{"compound": "PdMnBO4", "space_group": "Pnma", "method": "PBE+U", "E_f [eV per atom]": -1.9}